Relaxed structures from a DFT study of these cases:
- H2 adsorbed on amorphous HfO2 with 6.7 OH per nm², carrying the product of Mo(cht)(CO)3 → Mo(cht)(CO)2* + CO
- the reaction Mo(cht)(CO)2* + H2 → Mo(cht)(CO)2(H2) (which leaves the surface) on amorphous HfO2 with 6.7 OH per nm², carrying the product of Mo(cht)(CO)3 → Mo(cht)(CO)2* + CO
- the reaction Mo(cht)(CO)2* + H2 → MoH(cht)(CO)2* + H* (with that H on an atom that held the fragment, with further changes of bonds) on amorphous HfO2 with 6.7 OH per nm², carrying the product of Mo(cht)(CO)3 → Mo(cht)(CO)2* + CO
- the reaction Mo(cht)(CO)2* + H2 → MoH(CO)2(cht·H)* on amorphous HfO2 with 6.7 OH per nm², carrying the product of Mo(cht)(CO)3 → Mo(cht)(CO)2* + CO
- the reaction Mo(cht)(CO)2* + H2 → Mo(cht)(CO)(H2)* + CO (with further changes of bonds) on amorphous HfO2 with 6.7 OH per nm², carrying the product of Mo(cht)(CO)3 → Mo(cht)(CO)2* + CO

They can include metastable forms and reference structures, such as a clean host or a free molecule. Learned potentials proposed many of the starting structures, and made any amorphous part.

A slab (C9H24Hf28MoO65), relaxed in r2SCAN+rVV10 with the first 49 atoms held:
127
Lattice="11.0452 0 0 -0.3012 10.8186 0 0 0 30" pbc="T T F"
H 3.936 6.808 6
O 4.146 7.474 6.655
H 0.503 1.544 7.021
H 2.618 3.776 7.006
O 1.034 0.885 7.479
O 1.971 3.436 7.627
H 6.892 8.544 7.691
O 1.544 9.102 7.87
O 9.528 8.735 8.066
Hf 3.057 7.979 8.209
H 4.377 10.627 8.22
O 2.018 6.307 8.3
O 4.565 9.685 8.312
O 6.901 8.256 8.61
Hf -0.088 9.996 8.558
O 10.165 4.413 8.75
Hf 2.333 1.742 8.914
O 4.261 1.958 8.916
Hf 1.026 4.792 8.981
H 6.879 6.044 8.958
O 9.872 0.572 9.287
O 6.962 5.309 9.578
O 7.57 2.533 9.751
Hf 8.725 8.243 9.782
O 1.72 0.124 9.932
Hf 5.617 9.168 10.042
O 1.548 3.061 10.13
Hf 8.717 4.309 10.109
O 3.958 7.954 10.117
Hf 5.618 2.347 10.356
O 9.403 6.454 10.39
O 10.53 9.066 10.431
O 5.564 0.263 10.567
Hf 8.797 1.012 10.78
O 7.66 9.826 10.836
O 0.983 5.385 10.872
O 5.046 4.194 10.951
O 6.887 7.56 10.973
O 9.74 2.813 11.216
Hf 6.206 5.764 11.69
O 1.466 8.172 11.661
Hf 0.732 10.249 11.7
Hf -0.152 6.857 11.828
Hf 0.517 3.438 11.92
O 7.726 4.499 11.956
O 4.279 2.08 12.061
O 6.846 1.814 12.203
Hf 3.387 7.977 12.179
O 5.192 9.052 12.168
O 9.943 0.163 12.279
O 0.978 1.477 12.346
O 4.183 6.119 12.336
O 2.765 10.182 12.538
Hf 5.178 0.305 12.631
O 10.306 5.048 12.623
Hf 7.384 8.72 12.749
Hf 4.047 3.981 12.809
O 9.405 8.093 12.784
O 2.09 3.944 13.138
O 6.74 6.915 13.479
O 6.686 10.463 13.524
Hf 7.5 3.127 13.606
O 5.813 4.269 13.609
O 0.415 9.921 13.737
O 0.374 6.9 13.92
Hf 10.783 1.07 13.991
O -0.056 3.146 14.169
O 3.05 8.137 14.227
O 8.858 1.693 14.263
O 4.413 0.141 14.494
Hf 10.239 5.118 14.617
Hf 10.166 8.559 14.73
Hf 2.247 10.094 14.724
O 8.276 4.719 14.766
O 8.004 8.798 14.839
H 5.837 4.842 14.939
O 3.884 2.832 15.042
O 3.297 5.255 15.012
O 1.554 1.226 15.069
O 6.573 1.882 15.107
Hf 1.883 3.314 15.105
Hf 7.897 0.14 15.213
Hf 1.964 6.807 15.333
Hf 7.437 6.675 15.364
O 9.479 6.826 15.643
O 9.674 10.528 15.569
O 0.854 5.076 15.731
O 1.024 8.62 15.826
O 5.927 5.286 15.862
Hf 4.885 1.374 16.018
O 6.022 10.592 16.548
O 3.019 10.815 16.698
Hf 4.195 4.774 16.81
H 5.923 9.658 16.808
O 10.065 3.543 16.887
O 6.653 7.638 16.941
C 10.148 2.389 17.116
H 2.583 0.388 17.18
O 2.411 3.56 17.177
O 2.91 6.506 17.176
O 4.971 2.898 17.513
H 6.068 7.129 17.529
H 10.403 8.297 17.527
Mo 10.003 0.561 17.637
H 1.696 4.087 17.556
C 8.264 1.301 17.88
H 1.29 9.5 17.934
H 5.81 2.858 17.992
H 3.123 7.02 17.959
O 7.328 1.886 18.289
C 10.291 9.06 18.29
O 4.939 5.696 18.456
H 8.27 8.521 18.502
H 4.007 9.144 18.5
C 0.424 9.868 18.469
H 4.358 8.621 18.901
C 9.063 9.161 18.88
H 1.828 0.765 19.048
H 5.616 5.268 18.986
C 0.853 0.287 19.098
C 10.86 1.058 19.694
C 9.543 0.604 19.871
H 0.06 2.08 19.958
C 8.82 9.986 20.11
H 8.853 1.349 20.251
H 7.756 9.975 20.347
H 9.35 9.554 20.968

A slab (C9H22Hf28MoO65), relaxed in r2SCAN+rVV10 with the first 49 atoms held:
125
Lattice="11.0452 0 0 -0.3012 10.8186 0 0 0 30" pbc="T T F"
H 3.936 6.808 6
O 4.146 7.474 6.655
H 0.503 1.544 7.021
H 2.618 3.776 7.006
O 1.034 0.885 7.479
O 1.971 3.436 7.627
H 6.892 8.544 7.691
O 1.544 9.102 7.87
O 9.528 8.735 8.066
Hf 3.057 7.979 8.209
H 4.377 10.627 8.22
O 2.018 6.307 8.3
O 4.565 9.685 8.312
O 6.901 8.256 8.61
Hf -0.088 9.996 8.558
O 10.165 4.413 8.75
Hf 2.333 1.742 8.914
O 4.261 1.958 8.916
Hf 1.026 4.792 8.981
H 6.879 6.044 8.958
O 9.872 0.572 9.287
O 6.962 5.309 9.578
O 7.57 2.533 9.751
Hf 8.725 8.243 9.782
O 1.72 0.124 9.932
Hf 5.617 9.168 10.042
O 1.548 3.061 10.13
Hf 8.717 4.309 10.109
O 3.958 7.954 10.117
Hf 5.618 2.347 10.356
O 9.403 6.454 10.39
O 10.53 9.066 10.431
O 5.564 0.263 10.567
Hf 8.797 1.012 10.78
O 7.66 9.826 10.836
O 0.983 5.385 10.872
O 5.046 4.194 10.951
O 6.887 7.56 10.973
O 9.74 2.813 11.216
Hf 6.206 5.764 11.69
O 1.466 8.172 11.661
Hf 0.732 10.249 11.7
Hf -0.152 6.857 11.828
Hf 0.517 3.438 11.92
O 7.726 4.499 11.956
O 4.279 2.08 12.061
O 6.846 1.814 12.203
Hf 3.387 7.977 12.179
O 5.192 9.052 12.168
O 9.944 0.165 12.279
O 0.98 1.479 12.347
O 4.185 6.121 12.339
O 2.763 10.183 12.538
Hf 5.18 0.305 12.63
O 10.305 5.049 12.625
Hf 7.385 8.72 12.749
Hf 4.049 3.975 12.815
O 9.406 8.094 12.785
O 2.088 3.962 13.138
O 6.742 6.917 13.481
O 6.689 10.464 13.522
Hf 7.501 3.132 13.603
O 5.817 4.278 13.609
O 0.413 9.922 13.738
O 0.373 6.902 13.923
Hf 10.783 1.072 13.992
O -0.053 3.147 14.167
O 3.046 8.137 14.227
O 8.858 1.698 14.264
O 4.42 0.125 14.493
Hf 10.24 5.118 14.619
Hf 10.165 8.562 14.731
Hf 2.247 10.093 14.725
O 8.277 4.722 14.768
O 8.005 8.801 14.84
H 5.837 4.846 14.944
O 3.88 2.821 14.991
O 3.302 5.263 15.028
O 1.553 1.227 15.069
O 6.569 1.886 15.098
Hf 1.885 3.315 15.098
Hf 7.894 0.145 15.211
Hf 1.961 6.811 15.335
Hf 7.439 6.679 15.365
O 9.479 6.828 15.646
O 9.672 10.532 15.571
O 0.857 5.075 15.733
O 1.022 8.622 15.828
O 5.929 5.291 15.867
Hf 4.876 1.383 16
O 6.023 10.613 16.553
O 3.321 0.004 16.691
Hf 4.198 4.795 16.823
H 5.912 9.679 16.809
O 10.067 3.546 16.878
O 6.654 7.645 16.942
C 10.152 2.393 17.108
H 2.587 0.387 17.184
O 2.429 3.554 17.169
O 2.905 6.521 17.185
O 4.979 2.913 17.491
H 1.707 4.072 17.549
H 6.074 7.138 17.536
H 10.41 8.3 17.527
Mo 10.004 0.566 17.633
C 8.274 1.327 17.869
H 5.837 2.872 17.938
H 1.293 9.507 17.94
H 3.092 7.014 17.987
O 7.347 1.931 18.272
C 10.293 9.063 18.29
O 4.935 5.717 18.469
H 8.272 8.522 18.491
C 0.425 9.873 18.472
C 9.063 9.162 18.874
H 1.82 0.775 19.047
H 5.608 5.286 19.003
C 0.847 0.294 19.099
C 10.851 1.062 19.693
C 9.535 0.606 19.866
H 0.044 2.088 19.947
C 8.812 9.988 20.102
H 8.841 1.349 20.244
H 7.748 9.975 20.335
H 9.339 9.556 20.963

A slab (C8H24Hf28MoO64), relaxed in r2SCAN+rVV10 with the first 49 atoms held:
125
Lattice="11.0452 0 0 -0.3012 10.8186 0 0 0 30" pbc="T T F"
H 3.936 6.808 6
O 4.146 7.474 6.655
H 0.503 1.544 7.021
H 2.618 3.776 7.006
O 1.034 0.885 7.479
O 1.971 3.436 7.627
H 6.892 8.544 7.691
O 1.544 9.102 7.87
O 9.528 8.735 8.066
Hf 3.057 7.979 8.209
H 4.377 10.627 8.22
O 2.018 6.307 8.3
O 4.565 9.685 8.312
O 6.901 8.256 8.61
Hf -0.088 9.996 8.558
O 10.165 4.413 8.75
Hf 2.333 1.742 8.914
O 4.261 1.958 8.916
Hf 1.026 4.792 8.981
H 6.879 6.044 8.958
O 9.872 0.572 9.287
O 6.962 5.309 9.578
O 7.57 2.533 9.751
Hf 8.725 8.243 9.782
O 1.72 0.124 9.932
Hf 5.617 9.168 10.042
O 1.548 3.061 10.13
Hf 8.717 4.309 10.109
O 3.958 7.954 10.117
Hf 5.618 2.347 10.356
O 9.403 6.454 10.39
O 10.53 9.066 10.431
O 5.564 0.263 10.567
Hf 8.797 1.012 10.78
O 7.66 9.826 10.836
O 0.983 5.385 10.872
O 5.046 4.194 10.951
O 6.887 7.56 10.973
O 9.74 2.813 11.216
Hf 6.206 5.764 11.69
O 1.466 8.172 11.661
Hf 0.732 10.249 11.7
Hf -0.152 6.857 11.828
Hf 0.517 3.438 11.92
O 7.726 4.499 11.956
O 4.279 2.08 12.061
O 6.846 1.814 12.203
Hf 3.387 7.977 12.179
O 5.192 9.052 12.168
O 9.955 0.161 12.27
O 0.981 1.487 12.34
O 4.184 6.123 12.345
O 2.769 10.179 12.547
Hf 5.184 0.304 12.642
O 10.297 5.046 12.602
Hf 4.044 3.964 12.814
O 9.41 8.093 12.798
Hf 7.389 8.73 12.754
O 2.076 3.981 13.14
O 6.753 6.922 13.479
O 6.688 10.463 13.537
Hf 7.497 3.131 13.599
O 5.817 4.3 13.591
O 0.42 9.915 13.735
O 0.379 6.881 13.935
Hf 10.782 1.073 13.98
O 8.851 1.699 14.241
O -0.068 3.156 14.195
O 3.01 8.112 14.242
O 4.43 0.093 14.512
Hf 10.236 5.151 14.588
Hf 10.158 8.584 14.749
Hf 2.243 10.089 14.74
O 8.297 4.708 14.791
O 3.88 2.83 14.927
H 5.824 4.857 14.902
O 8.002 8.816 14.856
O 1.571 1.236 15.033
O 6.535 1.884 15.042
Hf 1.88 3.33 15.094
O 3.24 5.252 15.064
Hf 7.898 0.171 15.234
Hf 7.429 6.69 15.364
Hf 1.926 6.81 15.374
O 9.692 10.554 15.529
O 9.471 6.839 15.641
O 0.773 5.019 15.818
O 5.912 5.304 15.831
O 1.002 8.628 15.857
Hf 4.851 1.409 15.984
O 6.05 10.731 16.635
O 3.325 0.004 16.695
H 10.655 2.067 16.806
Hf 4.222 4.807 16.828
O 6.574 7.654 16.895
H 5.903 9.81 16.908
H 0.347 1.7 17.212
O 2.526 3.474 17.161
O 2.895 6.507 17.212
H 2.615 0.272 17.29
C 8.701 1.969 17.416
O 5.158 2.958 17.435
H 6.019 7.147 17.512
Mo 10.04 0.61 17.601
O 7.964 2.883 17.559
H 6.118 3.037 17.589
H 10.376 8.368 17.571
H 1.828 3.908 17.667
H 3.07 7.002 18.015
H 8.062 8.674 17.985
C 10.102 9.141 18.283
H 1.127 9.57 18.351
O 4.951 5.73 18.468
C 8.751 9.324 18.513
C 0.166 9.916 18.713
H 5.63 5.292 18.988
C 0.466 0.34 19.403
H 1.442 0.798 19.539
C 9.064 0.701 19.603
H 7.154 10.132 19.655
C 8.243 10.101 19.693
C 10.405 1.101 19.821
H 8.326 1.468 19.809
H 10.61 2.099 20.193
H 8.524 9.616 20.638

A slab (C8H24Hf28MoO64), relaxed in r2SCAN+rVV10 with the first 49 atoms held:
125
Lattice="11.0452 0 0 -0.3012 10.8186 0 0 0 30" pbc="T T F"
H 3.936 6.808 6
O 4.146 7.474 6.655
H 0.503 1.544 7.021
H 2.618 3.776 7.006
O 1.034 0.885 7.479
O 1.971 3.436 7.627
H 6.892 8.544 7.691
O 1.544 9.102 7.87
O 9.528 8.735 8.066
Hf 3.057 7.979 8.209
H 4.377 10.627 8.22
O 2.018 6.307 8.3
O 4.565 9.685 8.312
O 6.901 8.256 8.61
Hf -0.088 9.996 8.558
O 10.165 4.413 8.75
Hf 2.333 1.742 8.914
O 4.261 1.958 8.916
Hf 1.026 4.792 8.981
H 6.879 6.044 8.958
O 9.872 0.572 9.287
O 6.962 5.309 9.578
O 7.57 2.533 9.751
Hf 8.725 8.243 9.782
O 1.72 0.124 9.932
Hf 5.617 9.168 10.042
O 1.548 3.061 10.13
Hf 8.717 4.309 10.109
O 3.958 7.954 10.117
Hf 5.618 2.347 10.356
O 9.403 6.454 10.39
O 10.53 9.066 10.431
O 5.564 0.263 10.567
Hf 8.797 1.012 10.78
O 7.66 9.826 10.836
O 0.983 5.385 10.872
O 5.046 4.194 10.951
O 6.887 7.56 10.973
O 9.74 2.813 11.216
Hf 6.206 5.764 11.69
O 1.466 8.172 11.661
Hf 0.732 10.249 11.7
Hf -0.152 6.857 11.828
Hf 0.517 3.438 11.92
O 7.726 4.499 11.956
O 4.279 2.08 12.061
O 6.846 1.814 12.203
Hf 3.387 7.977 12.179
O 5.192 9.052 12.168
O 9.955 0.161 12.27
O 0.981 1.487 12.341
O 4.184 6.122 12.344
O 2.768 10.179 12.548
Hf 5.185 0.304 12.642
O 10.297 5.046 12.602
Hf 4.044 3.964 12.813
O 9.41 8.093 12.799
Hf 7.389 8.729 12.754
O 2.076 3.981 13.14
O 6.753 6.922 13.48
O 6.688 10.463 13.537
Hf 7.497 3.131 13.599
O 5.816 4.301 13.591
O 0.42 9.915 13.735
O 0.379 6.881 13.935
Hf 10.782 1.073 13.98
O 8.852 1.7 14.241
O -0.068 3.156 14.195
O 3.009 8.112 14.242
O 4.431 0.093 14.512
Hf 10.237 5.151 14.587
Hf 10.158 8.585 14.749
Hf 2.244 10.09 14.739
O 8.297 4.708 14.792
O 3.88 2.83 14.928
H 5.823 4.859 14.901
O 8.002 8.815 14.858
O 1.572 1.236 15.032
O 6.535 1.884 15.042
Hf 1.88 3.331 15.093
O 3.239 5.251 15.063
Hf 7.898 0.171 15.234
Hf 7.43 6.691 15.365
Hf 1.926 6.81 15.374
O 9.691 10.553 15.529
O 9.472 6.839 15.641
O 0.773 5.019 15.818
O 5.911 5.306 15.83
O 1.001 8.628 15.858
Hf 4.851 1.409 15.984
O 6.051 10.734 16.637
O 3.326 0.003 16.695
H 10.653 2.073 16.809
Hf 4.222 4.806 16.827
O 6.582 7.649 16.902
H 5.904 9.814 16.913
H 0.349 1.691 17.187
O 2.526 3.473 17.161
O 2.897 6.508 17.211
H 2.616 0.27 17.29
C 8.702 1.967 17.418
O 5.158 2.958 17.435
H 6.026 7.141 17.517
Mo 10.042 0.609 17.601
O 7.964 2.881 17.562
H 6.118 3.037 17.59
H 10.354 8.364 17.567
H 1.829 3.906 17.668
H 3.072 7.002 18.015
H 8.047 8.681 18.009
C 10.093 9.14 18.283
H 1.121 9.555 18.328
O 4.951 5.727 18.469
C 8.747 9.327 18.53
C 0.167 9.908 18.702
H 5.627 5.287 18.99
C 0.482 0.332 19.389
H 1.463 0.783 19.515
C 9.086 0.709 19.611
H 7.169 10.148 19.693
C 8.259 10.112 19.714
C 10.43 1.103 19.815
H 8.353 1.481 19.822
H 10.646 2.101 20.181
H 8.553 9.629 20.656

A slab (C9H24Hf28MoO65), relaxed in r2SCAN+rVV10 with the first 49 atoms held:
127
Lattice="11.0452 0 0 -0.3012 10.8186 0 0 0 30" pbc="T T F"
H 3.936 6.808 6
O 4.146 7.474 6.655
H 0.503 1.544 7.021
H 2.618 3.776 7.006
O 1.034 0.885 7.479
O 1.971 3.436 7.627
H 6.892 8.544 7.691
O 1.544 9.102 7.87
O 9.528 8.735 8.066
Hf 3.057 7.979 8.209
H 4.377 10.627 8.22
O 2.018 6.307 8.3
O 4.565 9.685 8.312
O 6.901 8.256 8.61
Hf -0.088 9.996 8.558
O 10.165 4.413 8.75
Hf 2.333 1.742 8.914
O 4.261 1.958 8.916
Hf 1.026 4.792 8.981
H 6.879 6.044 8.958
O 9.872 0.572 9.287
O 6.962 5.309 9.578
O 7.57 2.533 9.751
Hf 8.725 8.243 9.782
O 1.72 0.124 9.932
Hf 5.617 9.168 10.042
O 1.548 3.061 10.13
Hf 8.717 4.309 10.109
O 3.958 7.954 10.117
Hf 5.618 2.347 10.356
O 9.403 6.454 10.39
O 10.53 9.066 10.431
O 5.564 0.263 10.567
Hf 8.797 1.012 10.78
O 7.66 9.826 10.836
O 0.983 5.385 10.872
O 5.046 4.194 10.951
O 6.887 7.56 10.973
O 9.74 2.813 11.216
Hf 6.206 5.764 11.69
O 1.466 8.172 11.661
Hf 0.732 10.249 11.7
Hf -0.152 6.857 11.828
Hf 0.517 3.438 11.92
O 7.726 4.499 11.956
O 4.279 2.08 12.061
O 6.846 1.814 12.203
Hf 3.387 7.977 12.179
O 5.192 9.052 12.168
O 9.946 0.164 12.279
O 0.98 1.478 12.346
O 4.184 6.12 12.338
O 2.764 10.183 12.539
Hf 5.18 0.305 12.63
O 10.307 5.048 12.626
Hf 7.386 8.72 12.749
Hf 4.048 3.976 12.812
O 9.406 8.094 12.785
O 2.089 3.956 13.138
O 6.74 6.919 13.48
O 6.689 10.464 13.521
Hf 7.501 3.132 13.602
O 5.815 4.276 13.609
O 0.415 9.921 13.739
O 0.373 6.9 13.924
Hf 10.786 1.073 13.992
O -0.05 3.147 14.167
O 3.045 8.136 14.227
O 8.86 1.699 14.259
O 4.421 0.129 14.493
Hf 10.238 5.116 14.622
Hf 10.167 8.56 14.732
Hf 2.249 10.094 14.724
O 8.271 4.73 14.757
O 8.007 8.801 14.84
H 5.837 4.85 14.94
O 3.883 2.824 15.007
O 3.297 5.256 15.024
O 1.556 1.226 15.07
O 6.574 1.887 15.103
Hf 1.886 3.318 15.101
Hf 7.897 0.146 15.208
Hf 1.961 6.809 15.336
Hf 7.44 6.682 15.365
O 9.673 10.535 15.572
O 0.855 5.075 15.738
O 9.481 6.827 15.65
O 1.021 8.621 15.831
O 5.928 5.295 15.863
Hf 4.881 1.38 16.005
O 6.028 10.606 16.551
O 3.325 0.001 16.691
O 10.004 3.57 16.826
Hf 4.201 4.787 16.819
H 5.922 9.672 16.805
O 6.659 7.646 16.947
C 10.118 2.421 17.073
H 2.59 0.391 17.177
O 2.428 3.553 17.173
O 2.925 6.526 17.174
O 4.982 2.908 17.497
H 6.079 7.139 17.54
H 10.399 8.332 17.546
Mo 10.01 0.599 17.622
H 1.716 4.071 17.572
C 8.267 1.322 17.884
H 1.296 9.528 17.922
H 5.831 2.864 17.958
H 3.101 7.01 17.984
O 7.329 1.899 18.3
C 10.298 9.104 18.302
H 0.096 5.403 18.437
O 4.933 5.699 18.473
H 8.279 8.577 18.544
C 0.437 9.909 18.459
C 9.079 9.218 18.904
H 1.855 0.809 19.002
H 5.599 5.265 19.01
C 0.878 0.337 19.068
H 0.475 5.561 19.059
C 10.894 1.122 19.661
C 9.579 0.675 19.862
H 0.098 2.149 19.899
C 8.855 10.061 20.126
H 8.895 1.426 20.24
H 7.795 10.057 20.379
H 9.396 9.639 20.982

A slab (C9H24Hf28MoO65), relaxed in r2SCAN+rVV10 with the first 49 atoms held:
127
Lattice="11.0452 0 0 -0.3012 10.8186 0 0 0 30" pbc="T T F"
H 3.936 6.808 6
O 4.146 7.474 6.655
H 0.503 1.544 7.021
H 2.618 3.776 7.006
O 1.034 0.885 7.479
O 1.971 3.436 7.627
H 6.892 8.544 7.691
O 1.544 9.102 7.87
O 9.528 8.735 8.066
Hf 3.057 7.979 8.209
H 4.377 10.627 8.22
O 2.018 6.307 8.3
O 4.565 9.685 8.312
O 6.901 8.256 8.61
Hf -0.088 9.996 8.558
O 10.165 4.413 8.75
Hf 2.333 1.742 8.914
O 4.261 1.958 8.916
Hf 1.026 4.792 8.981
H 6.879 6.044 8.958
O 9.872 0.572 9.287
O 6.962 5.309 9.578
O 7.57 2.533 9.751
Hf 8.725 8.243 9.782
O 1.72 0.124 9.932
Hf 5.617 9.168 10.042
O 1.548 3.061 10.13
Hf 8.717 4.309 10.109
O 3.958 7.954 10.117
Hf 5.618 2.347 10.356
O 9.403 6.454 10.39
O 10.53 9.066 10.431
O 5.564 0.263 10.567
Hf 8.797 1.012 10.78
O 7.66 9.826 10.836
O 0.983 5.385 10.872
O 5.046 4.194 10.951
O 6.887 7.56 10.973
O 9.74 2.813 11.216
Hf 6.206 5.764 11.69
O 1.466 8.172 11.661
Hf 0.732 10.249 11.7
Hf -0.152 6.857 11.828
Hf 0.517 3.438 11.92
O 7.726 4.499 11.956
O 4.279 2.08 12.061
O 6.846 1.814 12.203
Hf 3.387 7.977 12.179
O 5.192 9.052 12.168
O 9.95 0.155 12.278
O 0.977 1.468 12.343
O 4.181 6.115 12.326
O 2.775 10.165 12.541
Hf 5.178 0.309 12.628
O 10.318 5.041 12.633
Hf 7.386 8.724 12.748
Hf 4.036 4.001 12.779
O 9.407 8.087 12.784
O 2.099 3.879 13.149
O 6.726 6.92 13.474
O 6.673 10.46 13.529
Hf 7.493 3.124 13.61
O 5.787 4.233 13.616
O 0.425 9.913 13.742
O 0.378 6.892 13.924
Hf 10.801 1.069 13.997
O 8.864 1.693 14.218
O -0.042 3.136 14.185
O 3.064 8.134 14.23
O 4.352 0.3 14.461
Hf 10.228 5.102 14.635
O 8.247 4.75 14.714
Hf 10.179 8.547 14.735
Hf 2.263 10.099 14.716
O 8.013 8.796 14.832
H 5.833 4.845 14.936
O 3.281 5.217 14.98
O 1.596 1.207 15.075
Hf 1.896 3.311 15.144
Hf 7.921 0.143 15.202
O 6.605 1.872 15.166
O 3.903 2.86 15.27
Hf 1.974 6.793 15.333
Hf 7.429 6.683 15.354
O 9.471 6.821 15.649
O 9.681 10.534 15.569
O 0.849 5.077 15.746
O 1.027 8.598 15.832
O 5.923 5.293 15.854
Hf 4.938 1.32 16.09
O 6.062 10.502 16.517
O 9.843 3.666 16.716
H 6.026 9.548 16.741
O 3.169 10.63 16.703
Hf 4.202 4.685 16.787
O 6.61 7.66 16.924
C 9.979 2.515 16.959
O 2.97 6.484 17.143
O 2.348 3.61 17.232
H 3.368 9.973 17.374
H 6.053 7.114 17.504
Mo 10.002 0.715 17.577
O 4.971 2.833 17.592
H 1.66 4.203 17.56
H 10.459 8.494 17.653
H 1.306 9.802 17.662
C 8.202 1.218 17.975
H 3.153 6.895 17.991
H 5.712 2.788 18.206
C 0.53 10.175 18.31
C 10.423 9.313 18.367
H 1.927 1.149 18.496
O 7.21 1.614 18.469
O 4.927 5.594 18.459
C 1.007 0.652 18.789
H 4.596 8.678 18.753
H 8.468 8.757 18.901
H 5.574 5.171 19.026
C 9.284 9.443 19.106
H 4.083 8.969 19.209
C 0.02 1.448 19.444
H 0.245 2.503 19.556
C 9.808 0.974 19.846
H 9.131 1.731 20.227
C 9.186 10.375 20.28
H 8.17 10.357 20.675
H 9.853 10.042 21.085

A slab (C9H22Hf28MoO65), relaxed in r2SCAN+rVV10 with the first 49 atoms held:
125
Lattice="11.0452 0 0 -0.3012 10.8186 0 0 0 30" pbc="T T F"
H 3.936 6.808 6
O 4.146 7.474 6.655
H 0.503 1.544 7.021
H 2.618 3.776 7.006
O 1.034 0.885 7.479
O 1.971 3.436 7.627
H 6.892 8.544 7.691
O 1.544 9.102 7.87
O 9.528 8.735 8.066
Hf 3.057 7.979 8.209
H 4.377 10.627 8.22
O 2.018 6.307 8.3
O 4.565 9.685 8.312
O 6.901 8.256 8.61
Hf -0.088 9.996 8.558
O 10.165 4.413 8.75
Hf 2.333 1.742 8.914
O 4.261 1.958 8.916
Hf 1.026 4.792 8.981
H 6.879 6.044 8.958
O 9.872 0.572 9.287
O 6.962 5.309 9.578
O 7.57 2.533 9.751
Hf 8.725 8.243 9.782
O 1.72 0.124 9.932
Hf 5.617 9.168 10.042
O 1.548 3.061 10.13
Hf 8.717 4.309 10.109
O 3.958 7.954 10.117
Hf 5.618 2.347 10.356
O 9.403 6.454 10.39
O 10.53 9.066 10.431
O 5.564 0.263 10.567
Hf 8.797 1.012 10.78
O 7.66 9.826 10.836
O 0.983 5.385 10.872
O 5.046 4.194 10.951
O 6.887 7.56 10.973
O 9.74 2.813 11.216
Hf 6.206 5.764 11.69
O 1.466 8.172 11.661
Hf 0.732 10.249 11.7
Hf -0.152 6.857 11.828
Hf 0.517 3.438 11.92
O 7.726 4.499 11.956
O 4.279 2.08 12.061
O 6.846 1.814 12.203
Hf 3.387 7.977 12.179
O 5.192 9.052 12.168
O 9.951 0.153 12.277
O 0.978 1.468 12.342
O 4.18 6.115 12.326
O 2.777 10.168 12.544
Hf 5.172 0.307 12.63
O 10.318 5.042 12.632
Hf 7.384 8.723 12.748
Hf 4.038 4.002 12.782
O 9.407 8.085 12.782
O 2.099 3.882 13.147
O 6.726 6.92 13.474
O 6.671 10.461 13.527
Hf 7.496 3.126 13.606
O 5.791 4.239 13.612
O 0.425 9.913 13.743
O 0.378 6.894 13.925
Hf 10.801 1.07 13.994
O 8.866 1.695 14.217
O -0.043 3.138 14.181
O 3.058 8.131 14.227
O 4.366 0.271 14.477
Hf 10.231 5.104 14.633
O 8.251 4.747 14.718
Hf 10.177 8.547 14.732
Hf 2.262 10.094 14.724
O 8.016 8.799 14.827
H 5.833 4.843 14.937
O 3.282 5.219 14.98
O 1.587 1.209 15.074
Hf 1.895 3.308 15.139
Hf 7.923 0.145 15.195
O 6.608 1.882 15.157
O 3.906 2.86 15.254
Hf 1.976 6.792 15.336
Hf 7.431 6.679 15.357
O 9.473 6.822 15.649
O 9.678 10.537 15.574
O 0.851 5.075 15.745
O 1.026 8.601 15.835
O 5.923 5.287 15.857
Hf 4.946 1.326 16.084
O 6.086 10.536 16.535
O 9.854 3.663 16.726
O 3.201 10.616 16.676
Hf 4.2 4.684 16.787
H 6.002 9.589 16.766
O 6.638 7.651 16.93
C 9.985 2.512 16.966
O 2.963 6.473 17.149
O 2.348 3.6 17.227
H 6.064 7.132 17.517
Mo 9.994 0.712 17.584
O 4.958 2.823 17.597
H 1.661 4.194 17.555
H 1.225 9.726 17.622
H 2.928 10.347 17.553
H 10.383 8.474 17.658
C 8.205 1.249 17.996
H 3.182 6.91 17.975
H 5.701 2.783 18.209
C 0.49 10.135 18.299
C 10.369 9.293 18.372
H 1.914 1.11 18.471
O 7.223 1.661 18.493
O 4.923 5.586 18.46
C 0.998 0.612 18.775
H 8.412 8.77 18.924
H 5.584 5.171 19.018
C 9.241 9.442 19.123
C 0.033 1.423 19.444
H 0.279 2.473 19.555
C 9.815 0.97 19.856
H 9.157 1.739 20.243
C 9.171 10.378 20.295
H 8.158 10.38 20.699
H 9.838 10.033 21.095
